dinickel boride (space group I4/mcm, #140) was studied in GGA-PBEsol, where its magnetization M equals 0.00 μB/atom.